Simulation summary

Sn5Ge4Si3 (Cm) was studied in PBEsol, where its near-Fermi-level density of states (DOS, window half-width ≈ 0.4 eV) equals 0.189 states/eV per atom.
Within r2SCAN, a P-for-Te substitution (P_Te) in Sn3AsTe2 (P-1) (1 in 12) is found to have a near-Fermi-level density of states (DOS, window half-width ≈ 0.4 eV) of 0.429 states/eV per atom.
MgHf2Ti3Ni6 (Immm) was studied in r2SCAN, where its near-Fermi-level density of states (DOS, window half-width ≈ 0.4 eV) equals 0.813 states/eV per atom and its mixing energy relative to MgTi5Ni6 and MgHf5Ni6 in the Immm structure equals -1.621 meV/atom.
Within r2SCAN, the (110) surface of Hf4ZrC5 (I4/mmm) (9.2 Å film) is found to have a γ_surf of 1.86 J/m2.
Within r2SCAN+SOC, the (001) surface of Hf2CuGe2 (C2/m) (8.6 Å film) is found to have a near-Fermi-level density of states (DOS, window half-width ≈ 0.2 eV) of 0.617 states/eV per atom.
TiMo3Se8 (P-6m2) was studied in r2SCAN+D3(BJ), where its near-Fermi-level density of states (DOS, window half-width ≈ 0.4 eV) equals 0.154 states/eV per atom.
SrBa2NSb (P4/mmm) was studied in PBEsol, where its K_0 equals 44 GPa.
Within rMS-RPBEl, a film, in (0001) orientation, of Mg4PdAu2 (about 15 Å thick (on the ordered crystal's own axes)) is found to have a work function φ of 3.32 eV.